Simulation summary

| Formula | Space group | System | Method | Remark | Result | experiment |
|---|---|---|---|---|---|---|
| RbLiH2Br2Cl2 | C2 | +1.2% [010] uniaxial strain | HSEsol | - | calculated minimum direct band gap 5.578 eV | - |
| Cd3Hg2Zn3S8 | P3m1 | - | HSE06 | - | E_form -0.65 eV atom⁻¹ | - |
| Ni3CuAl2 | P3m1 | (11-20)-plane biaxial strain: -2.4% | HISS | - | atomic volume 11.6 A^3/atom | - |
| BaMn2Ge2 | I4/mmm | +2% biaxial strain in the (001) plane | MVS | - | calculated E_gap 0.00 eV | - |
| W2Nb3C5 | R-3m | - | r²SCAN | - | mass per unit volume 10.76 g/cm³; average nearest-neighbor distance ⟨dNN⟩ 2.200 angstrom; cell length a 3.135 angstrom; c-axis lattice parameter 38.44 angstrom; average Nb-site bond length (6 nearest neighbors) 2.236 angstrom | - |
| zinc-blende HgSe | F-43m | shear strain of +4.5% between the [001] and [110] directions | PBEsol | - | strain energy per atom 3.956 meV/atom; shear stress σs 0.996 GPa | - |
| NaAlSTe | I2_12_12_1 | - | HSE06 | - | calculated E_gap 3.57 eV | - |
| orthorhombic FeB4 | - | +1% [010] uniaxial strain | WC | - | electronic DOS in a window of about ±0.2 eV centered on the Fermi energy 0.366 states/eV per atom | - |
| Hf3Al | Pm-3n | - | HISS | - | calculated E_gap 0.00 eV | - |
| MgTl2CdF6 | P4/mmm | - | r²SCAN | - | E_form -2.66 eV atom⁻¹ | - |
| Mg2Sn2P3As | C2 | - | r²SCAN | - | polycrystalline shear wave velocity 2.777 km s⁻¹; Debye temperature from elastic constants 313.0 K | - |
| YZnAl4 | F-43m | - | AM05 | - | E_form -0.10 eV atom⁻¹ | - |
| CaRhFeAsP | Imm2 | shear strain of +0.75% between the [010] and [001] directions | HSE06 | - | electronic DOS in a window of about ±0.2 eV centered on the Fermi energy 0.287 states/eV per atom | - |
| Ni3In2Bi | P6/mmm | ordering with P6/mmm symmetry, 67% of pairs unlike | PBEsol+DMFT | - | calculated E_gap 0.00 eV | - |
| Mg2Hf2Pt4SbAs3 | C2 | (001)-plane biaxial strain: -0.8% | r²SCAN | - | strain energy per atom 1.572 meV/atom; avg. in-plane stress (+ = tension) -1.621 GPa | - |
| HT-TiPtGe | Pnma | shear strain of +3% between the [001] and [100] directions | r²SCAN | - | calculated E_gap 0.00 eV | - |
| ZrZn2 | Fd-3m | on the lattice of ZrCo2 | BLYP | - | calculated E_gap 0.00 eV | unstrained ZrZn2 (phase not stated): band gap = 0 eV (a metal, no gap) |
| AgCdGaTe2Se | Cc | +1.5% biaxial strain in the (100) plane | PBEsol | - | atomic volume 29.7 A^3/atom | - |
| GaAl6BN8 | P3m1 | - | PET-OMat-S (machine-learned potential) | without LO-TO splitting | highest Γ-point phonon frequency 1104 cm-1 | - |
| Ti3Sn2N5 | C2/m | (010)-plane biaxial strain: -1% | PBEsol | - | atomic volume 11.7 A^3/atom | - |
| Mn6ZnSnN2 | P4/mmm | - | LDA | - | atomic volume 10.4 A^3/atom | - |
| CuCN | P6mm | - | PET-MAD-S 1.6+D3(BJ) (machine-learned potential) | doubtful: it relaxed to a cell whose proportions differ from the given one's by over 8% | atomic volume 14.4 A^3/atom | - |
| Th4N2Sb2SO | C222 | - | LAK | - | calculated E_gap 0.68 eV | - |
| Ta4Pd | I4/m | 5 GPa | WC | - | electronic DOS in a window of about ±0.2 eV centered on the Fermi energy 0.888 states/eV per atom | - |